TaN(100) (cubic, clean, distorted), surface Ta atom (bonded to 5 N, and to O of the adsorbate; level with the adsorbate-free surface's top heavy atom; one of 2 alike) beside reacted O2 (split into 2 × O (on Ta)), coverage 0.65 × 10¹⁴ cm⁻² / PBEsol ΔSCF on r2SCAN+rVV10 geometries (remark: its lab check passed, but had no case like this; the thin slab distorts; the surface is metastable, as it has a lower form; the slab is probably too thin, so it may be 0.4 eV off; other products may be lower) / ΔE$_{B}$(Ta 4f7/2) relative to the substrate line 0.35 eV
corundum (Al$_{2}$O$_{3}$), substitutional carbon impurity at the aluminum site neighboring an aluminum vacancy, charge 0, spin 1, about C1 symmetry, nucleus: O with 4 Al at 1.86 to 2.04 Å, 6.26 Å from the atom with the most spin / r2SCAN on HSE06 geometries (remark: the ground state is unsure) / ¹⁷O quadrupolar coupling constant C$_{Q}$ 3.02 MHz / spin density integrated over the atom's Voronoi cell 0.129 electrons
cubic BAs (space group F$\bar{4}$3m), substitutional nickel impurity at the boron site, net charge: -1, unpaired electrons: 2, free-carrier scattering omitted / HSE06 (partly with r2SCAN force constants) + T-matrix and Boltzmann transport (remark: the same calculation in r2SCAN missed its lab check on dopants that give free carriers; leaves out scattering by the defect's spin or reorientation; rough, as it's largely extrapolated to long waves; from a small supercell, whose images affect the defect strongly; rough, as an atom is too loosely held to be harmonic) / 300 K lattice thermal conductivity at a defect density of 1E21 cm-3 10.1 W/mK
methylated amorphous SiO2 (a model of SiOCH), with 2.8 Si-CH3 and 1.4 OH per nm², reaction O-H* + Ru(dmbd)(CO)3 → O-Ru(CO)3(dmbd·H)* (Ru(dmbd)(CO)3 = tricarbonyl(2,3-dimethylbutadiene)ruthenium), 1.45 nm² cell, gas at 10 Pa / transition-state theory on rev-vdW-DF2//r2SCAN+rVV10 (remark: this method missed its lab check on sticking probabilities; a lower path may exist; one patch of a glass that a learned potential made; the slab may have a lower form) / Arrhenius activation energy of the reaction from the adsorbed state at 250 °C 1.10 eV / log10(k/s⁻¹) from the adsorbed state at 250 °C 1.4 / log10(k$_{rev}$/s⁻¹) at 250 °C 2.4 / log10 of the forward turnover frequency in s⁻¹ at 250 °C, neglecting the reverse reaction -8.5
gaseous ZrF4(NMe3), name: tetrafluoro(trimethylamine)zirconium / ωB97M-V//ωB97X-D3(BJ) (remark: the ion is at best metastable) / Zr 4d character of the added electron's orbital in the geometry-optimised anion 62 % / Zr 5s character of the added electron's orbital in the geometry-optimised anion 23 % / F 2p character of the added electron's orbital in the geometry-optimised anion 7 % / added-electron orbital character not attributable to occupied free-atom shells (geometry-optimized anion) 6 % / excess-electron orbital RMS radius (optimised anion) 1.9 Å
single W atom on freestanding 1T-TiS$_{2}$ monolayer with one S vacancy in the top S layer / rev-vdW-DF2 on r2SCAN+rVV10 geometries (remark: not checked against measurements; a lower path may be missing; a trap on the path costs more to leave; from below, a trap on the path costs more to leave; the highest hop lies on one face, not in the crossing) / out-of-plane diffusion barrier across the sheet from the top side, from the landing site 0.85 eV / through-layer migration barrier for an atom landing on the lower face, relative to its landing site 1.34 eV
amorphous silicon nitride with excess silicon and 13 at.% incorporated H (SiN:H, simulated as Si$_{52}$N$_{56}$H$_{16}$), reaction Si-H + H2O → Si-OH + H2 of one molecule with one Si-H bond, at one 1.48 Å bond picked as typical, with the attacked Si bonded to 1 H, 2 N and 1 Si, and the leaving H to 1 Si / r2SCAN+rVV10 (remark: barely checked against measurements; the glass is a bond-switching model; probably about 0.2 eV too low, to judge by coupled cluster on molecules) / transition state energy E$_{TS}$ (referenced to the free gas and pristine glass) 1.30 eV / energy barrier relative to the most stable pre-reaction complex at the bond 1.47 eV
gaseous Pd(OH)2⁺, quartet, cation of: dihydroxopalladium / B2GP-PLYP-D3(BJ)//ωB97X-D3(BJ) (remark: the doublet is spin-contaminated, so the true gap may differ much) / doublet–quartet electronic energy gap (E$_{D}$ − E$_{Q}$) 0.16 eV
parallel-stacked PtS$_{2}$ (top)/HfS$_{2}$ (bottom) bilayer in the AbC AbC configuration, stacking written from the bottom layer up, anion sites capitalized, lattice mismatch fully accommodated by strain / LDA (remark: not checked against measurements) / interlayer distance between facing atomic planes 2.647 Å / ΔV (top vacuum − bottom vacuum) -144.1 mV / rigid-layer shear mode frequency 24.1 1/cm / rigid-layer breathing mode frequency 34.7 1/cm
amorphous InGaZnO4 of low density (4.75 g/cm³), O atom (bonded to 1 In and 2 Zn; 2.24 Å from the defect) at interstitial H (charge -1; as a hydroxyl; nearest metals Ga at 2.3 Å, Zn at 2.4 Å, In at 2.6 Å, Zn at 2.9 Å and In at 3.0 Å) / r²SCAN (remark: such values missed their lab check; a learned potential made the glass; metals trap two of the electrons, and in HSE06 such forms are almost never as stable as charge +1) / C_Q(¹⁷O) 4.49 MHz / quadrupolar asymmetry parameter η$_{Q}$ 0.72
the reaction SiCl3I* → SiCl3* + I* on Si-terminated PtSi(011) (axes b < a < c) / rev-vdW-DF2 (remark: not checked against measurements) / reaction energy E$_{rxn}$, non-interacting separate adsorbates -1.61 eV
Mo(110), with half a layer of O in threefold hollows (2×1), O atom (in C5O5W; bonded to C; O-C 1.13 Å) of reacted W(CO)6 (split into C5O5W (on Mo and O) and CO (on Mo)), coverage 0.89 per nm² / RPBE ΔSCF on r2SCAN+rVV10 geometries (remark: its lab check passed, but had no case like this; other products may be lower) / O 1s XPS peak position on a Fermi-referenced binding-energy scale calibrated with one measured line 532.93 eV
bare m-HfO$_{2}$($\bar{1}$11) surface, surface Hf atom (bonded to 6 O, and to Cl of the adsorbate; 1.0 Å below the adsorbate-free surface's top heavy atom; one of 2 alike) beside intact adsorbed MoO2Cl2, coverage 0.76 × 10¹⁴ cm⁻² / HSE06 ΔSCF on r2SCAN+rVV10 geometries (remark: its lab check passed, but had no case like this; its calibration, in a metal, may not carry over; less sure for a transition metal in a compound) / Hf 4f7/2 core-level binding energy (CLBE, from the surface's pre-adsorption vacuum level, aligned to one measured peak) 21.69 eV
the reaction SiI2OCH(CH3)2* → CH3CH(CH3)O* + SiI2* on Si-terminated C49-TiSi2(021) (axes a < c < b) / rev-vdW-DF2 / d(O–Si) at the transition state for the bond being cleaved 2.29 Å / imaginary frequency of the transition state (magnitude, rigid slab) 137 1/cm / net adsorbate charge at the transition state from Bader analysis -0.92 e / ΔZPE‡ (forward) -0.05 eV
gas-phase reaction InCl3 + HF → InFCl2 + HCl / transition-state theory on CCSD(T)//ωB97M-V (remark: not checked against measurements; the saddle lies below the separated products; the barrier from the reactants' complex may be much higher) / log10 of the pseudo-first-order rate constant in s⁻¹ at 100 Pa of co-reactant and 200 °C 1.2 / log10 of the pseudo-first-order rate constant in s⁻¹ at 100 Pa of co-reactant and 300 °C 2.0 / log10 of the pseudo-first-order rate constant in s⁻¹ at 100 Pa of co-reactant and 400 °C 2.2
single Cu adatom at an A-type step on Cu(111) with Ge in every other edge site / r2SCAN+rVV10 (remark: the added element's arrangement is assumed) / closest Cu contact distance at the base of the step 2.36 Å / Bader atomic charge at the step foot 0.04 e / magnitude of the Hirshfeld spin moment at the step's foot 0.00 Bohr magnetons
stack of HfO$_{2}$ (monoclinic, (010) orientation) between TiN(001) electrodes with its oxygen content raised by 3.7 atoms/nm², added O atom (bonded to 2 Ti at 1.94 to 2.03 Å and 1 Hf at 1.99 Å; 1.7 Å into the monoclinic HfO2(010) from the electrode's outer plane) at interstitial O (1.7 Å into the monoclinic HfO2(010) from the electrode's outer plane) in a stack / PBEsol ΔSCF on r2SCAN geometries (remark: atoms' shifts narrowly missed their lab check; one small model of the interface; includes a wider rearrangement of the stack; the oxide's binding energies are probably too high) / Fermi-level-referenced O 1s binding energy (calibrated with one measured line) 530.14 eV
aqueous conversion of [MoO3(C6H4NO2)(H2O)]⁻ (distorted octahedral, singlet, ligand bound by 1 carboxyl O and 1 ring N) to [MoO3(C6H4NO2)]⁻ (trigonal bipyramidal, singlet, ligand bound by 1 carboxyl O and 1 ring N), balanced by liquid water; ligand, in any protonation state: picolinate / r2SCAN-D4/SMD//B3LYP-D4 with no outer waters (remark: not checked against measurements) / change in standard Gibbs free energy at 25 °C -2.9 kJ/mol
tungsten silicide WSi$_{2}$ (space group I4/mmm), C11b, tension ∥ [100], all other σ$_{ij}$ = 0 / r²SCAN (remark: past the first instability in r2SCAN) / lateral strain in the [010] direction at 15% elongation -3.5 % / lateral strain in the [010] direction at 15.7% elongation -3.9 % / lateral strain in the [010] direction at 16.2% elongation -4.2 % / lateral strain in the [010] direction at 16.9% elongation -4.6 % / lateral strain in the [010] direction at 17.5% elongation -5.3 %
Si(001)-(2×1):H surface (termination intact outside the sites involved), band of the antisymmetric Si-H stretch of SiH3 bonded to Ge (2 modes per cell) at the reacting site after the step SiH3Cl(g) → SiH3* + Cl* (at neighbouring atoms of two dimers in one row (bare Ge and bare Ge)), supercell cross-section 2.4 nm² / r2SCAN+rVV10 (remark: the product may have lower forms) / harmonic freq. (intensity-weighted avg.) 2228 1/cm / anharmonic frequency (Morse estimate) 2152 1/cm / harmonic wavenumber after deuteration (H → D) 1610 1/cm
the gas-phase ligand exchange Ti(CH3)Cl3 + Si2H6 → TiH(CH3)Cl2 + SiH3SiH2Cl / ωB97X-D3(BJ) / entropy of reaction at 298 K and 1 bar 33.0 J/(mol K) / zero-point energy correction to the reaction enthalpy -4.0 kJ/mol
C14 ReBe$_{2}$, r2SCAN-optimized geometry / r²SCAN / product of bulk resistivity and electron mean free path for current along a, with constant mean free path 11.1 ×10⁻¹⁶ Ω m² / ρλ along the c axis at constant λ 7.46 ×10⁻¹⁶ Ω m² / ρ$_{0λ}$ from the directionally averaged conductivity in the constant-mean-free-path approximation 9.54 ×10⁻¹⁶ Ω m²
clean In$_{0.5}$Ga$_{0.5}$As(110) with adsorbed BCl$_{3}$, adsorbed as the whole molecule, 0.69 per square nanometre / r2SCAN+rVV10 (remark: this method missed its lab check; the alloy is an ordered stand-in) / energy of adsorption, negative when adsorption is favorable -1.22 eV
transition state of the gas-phase reaction CoCp(CO)2 + Si(OH)(NH2)3 → Co(OSi(NH2)3)(CO)2 + CpH, singlet path; second reactant: a molecular model of a silanol on nitride; surface modeled: silicon nitride / ωB97X-D3(BJ) (remark: another of the model's groups binds in the highest saddle, which may lie too low) / forming H–C bond length 1.42 Å / MBO of the forming H–C bond 0.48
dissociative ionization of gaseous CH3CHFCH3 into CH3CFCH3 + H⁺ + 2 e⁻ by electron impact, parent molecule: 2-fluoropropane / B2GP-PLYP-D3(BJ)//ωB97X-D3(BJ) (remark: this method's mean absolute error is over its lab check's limit) / thermochemical reaction threshold ΔE(0 K) 17.62 eV
an isolated pair of neutral Cr and Zr atoms, lowest electronic state found, relative to the separate atoms / scalar-relativistic ωB97M-V (remark: not checked against measurements) / interatomic potential at 0.6 Å 902.4 eV / interatomic potential at 0.7 Å 525.8 eV / interatomic potential at 0.8 Å 299.0 eV / interatomic potential at 0.9 Å 172.0 eV / interatomic potential at 1 Å 101.0 eV / interatomic potential at 1.1 Å 59.81 eV
gaseous Nb(NMe2)5, name: pentakis(dimethylamido)niobium / ωB97M-V without VV10//ωB97X-D3(BJ) / magnitude of the dipole moment 0.62 D
interface model of monoclinic HfO$_{2}$(001) on a-SiO$_{2}$, O atom (bonded to 1 H at 0.96 Å, 1 Si at 1.83 Å and 1 Hf at 2.19 Å; bonded to the added H; 0.7 Å into the amorphous SiO2 from the interface) at interstitial H (charge +1; 1.5 Å into the amorphous SiO2 from the interface) in a stack / r2SCAN ΔSCF on HSE06 geometries (remark: atoms' shifts narrowly missed their lab check; one small model of the interface; includes this model's interface dipole) / O 1s core-level shift relative to the mean binding energy inside the defect-free monoclinic HfO$_{2}$ 2.41 eV
near-interfacial oxygen vacancy in the SiO$_{2}$/Si(001) system, site in the amorphous SiO$_{2}$ film, 0.6 Å off interface 2, CN = 2 (Si) / r²SCAN (remark: one site in one model; shallow levels aren't counted) / defect charge stable across the Si bandgap 0.00 e
perovskite-phase BaTiO$_{3}$ with Ti and O vacancies (1 and 2, respectively, per 8 formula units), minimum-energy configuration among those sampled, fully optimized, Cm symmetry, a ≤ b ≤ c in pseudocubic notation / PBEsol on r2SCAN+rVV10 geometries (remark: not checked against measurements) / mean Born dynamical charge of barium in the a direction 2.82 e / site-averaged b-axis Born effective charge of barium 2.82 e / Born effective charge along c averaged over all Ba ions 2.63 e / mean Born dynamical charge of titanium in the a direction 5.71 e / site-averaged b-axis Born effective charge of titanium 5.71 e / Born effective charge along c averaged over all Ti ions 5.47 e
gas-phase reaction AlMeCl2(thf) → AlMeCl2 + THF, thf: tetrahydrofuran / a collision-limit estimate on CCSD(T)//PBE0-D3(BJ) (remark: not checked against measurements) / upper-limit estimate of log10(k$_{∞}$ / s⁻¹) at T = 200 °C 4.0 / upper-limit estimate of log10(k$_{∞}$ / s⁻¹) at T = 300 °C 6.6 / upper-limit estimate of log10(k$_{∞}$ / s⁻¹) at T = 400 °C 8.3
chlorine–bromine neutral-atom pair in isolation, lowest-energy spin-unrestricted solution found / scalar-relativistic r2SCAN / ⟨S²⟩ at 0.2 Å 2.00 / ⟨S²⟩ at 0.25 Å 2.00 / ⟨S²⟩ at 0.3 Å 2.00 / ⟨S²⟩ at 0.35 Å 2.00 / ⟨S²⟩ at 0.4 Å 2.01 / ⟨S²⟩ at 0.45 Å 2.00